DFT results

Task: estimate the HSE06 hybrid DFT result for TlAlO2 (space group Fd-3m).
Answer: enthalpy of formation -2.1 eV/atom